Calculated properties

Compound & Space group & Method & Result \\
\hline
Rb$_{3}$Ag$_{2}$CdCl$_{9}$ & P-3m1 & r²SCAN+rVV10 & density of states at the Fermi energy 0.22 per eV per atom \\
Cs$_{2}$SeI$_{4}$ & I4/mmm & r²SCAN+rVV10 & cell volume per atom 50 Å3/atom \\
C$_{6}$H$_{4}$BCl$_{3}$N$_{2}$Se & C2/m & r²SCAN+rVV10 & bulk-to-shear modulus ratio 2.65; longitudinal sound velocity 3.00 km/s; shear sound velocity 1.50 km/s; mean acoustic wave velocity 1.69 km/s; characteristic Debye temperature Θ 208 K; amorphous limit of the lattice thermal conductivity 0.58 W/(m·K) \\
La$_{3}$Cu$_{2}$In$_{7}$ & Cmmm & r²SCAN & absorption cross section per unit volume of a small sphere in water from 400 to 700 nm 19 μm²/μm³; absorption cross section per unit volume of a small sphere in water from 700 to 1350 nm 5.2 μm²/μm³ \\
technetium tetraiodide & P2/c & r²SCAN+rVV10 & E$_{form}$ -0.2 eV/atom \\
Ba$_{7}$Sn$_{3}$N$_{2}$ & Cmmm & r²SCAN & ω$_{p}$ 0.98 eV; root-mean-square Fermi velocity 3.42 ×10⁵ m/s; ρλ 185 ×10⁻¹⁶ Ω m²; ħω_p,min 0.55 eV; maximum Drude plasma frequency 1.20 eV; product of bulk resistivity and mean free path (ρ$_{0λ}$) along the optimal axis 130 ×10⁻¹⁶ Ω m² \\
C$_{24}$H$_{34}$O$_{6}$ & C2 & r²SCAN & r2SCAN band gap without spin-orbit coupling 4.00 eV \\
LaEuIr2B2N2 & P4mm & r²SCAN & absolute value of the spin moment μ$_{S}$ at the Eu site (SOC included) 6.40 μB; total spin mag. moment incl. SO coupling 6.59 μB per formula unit \\